Task: estimate the DFT-LDA result for Na2H6SeSO10 (space group No. 1) (remark: doubtful: it includes the strain energy of another functional's geometry).
Answer: mixing enthalpy with respect to Cc NaH3SO5 and Cc NaH3SeO5 0.550 meV atom⁻¹